Simulation summary

When a Ti atom (in I2Ti; bonded to 2 I, and to 2 O of the surface) of the adsorbed product of the step O-H* + O-TiI3* → (O)2TiI2* + HI (earlier: TiI4 binds at O-H and loses I as HI) on hydroxylated anatase TiO2(001) slab with 4.7 terminally bound OH per nm² of surface (coverage 0.78 per nm²) is calculated with PBEsol ΔSCF on r2SCAN+rVV10 geometries (remark: its lab check passed, but had no case like this; the real surface's full reconstruction is left out; the product may have lower forms; less sure for a transition metal in a compound), the Ti 2p3/2 binding energy shift relative to the substrate peak is -0.86 eV.